1. calcium iron gallium oxide (CaFeGaO4) in Cmcm, neutral Li at an interstitial site (Li_i), 28-atom supercell: LDA+U net spin moment of the cell 1 μB, largest spin moment on one atom 4.074 μB
2. Th3Sb4 in I-43d, Ge substituting for Sb, 1 in 16: N12 substitution energy 0.63 eV
3. ordered AlP0.5As0.5 in P1, neutral H at an interstitial site (H_i), 32-atom supercell: DFT (PBEsol) (remark: doubtful: it relaxed to a cell whose proportions differ from the given one's by over 8%) calculated widest gap near the Fermi level 1.049 eV, calculated gap between filled and empty levels 0.000 eV
4. CuCNS in P6_3mc, vanadium substituting for Cu, 1 out of 8: DFT (PBEsol) net spin moment of the cell 4.002 μB, largest spin moment on one atom 2.645 μB
5. PtNiCu2Al6 intermetallic in Cm, (010) surface, d_slab = 6.2 Å: DFT (PBEsol) work function 4.72 eV
6. orthorhombic AgAlO2, Zn substituting for Al (Zn_Al), 1 out of 8: HSE06 hybrid DFT substitution energy 6.47 eV
7. β-BiTaO4, Ga substituting for Bi (Ga_Bi) (site 1 of 2), 1 out of 4: HSE06 hybrid DFT lattice constant a 5.536 Å, lattice constant b 7.733 Å, lattice constant c 7.672 Å, mean distance from the doped site to its 7 nearest neighbours 2.374 Å, change in volume per atom -2.504 %
8. titanium tin sulfide (TiSn3S8) in P3m1, Cl substituting for S (Cl_S) (site 7 of 8), 1 out of 24: DFT-LDA (remark: doubtful) net spin moment of the cell 0.000 μB, largest spin moment on one atom 0.000 μB
9. lanthanum hafnium niobium nitride (LaHfNbN3) in P2_1/m: r2SCAN meta-GGA calculated band gap 0.00 eV
10. InGaTe3 in C2: HSE06 hybrid DFT calculated smallest direct gap 1.140 eV
11. calcium lanthanum selenide (Ca3La5Se8) in R-3m, neutral La-site vacancy (V_La) (site 3 of 3), 32-atom supercell: DFT (PBEsol) density of states within about 0.4 eV of the Fermi level 0.389 states/eV per atom
12. Co5Pd3 intermetallic in P3m1, (11-20) surface, d_slab = 5.2 Å: HSE06 hybrid DFT (remark: doubtful: the run may have ended in a false, metastable or unconverged electronic or spin state) density of states within about 0.2 eV of the Fermi level 0.197 states/eV per atom, spin polarisation near the Fermi level 16.81 %, largest spin moment on one atom 2.318 μB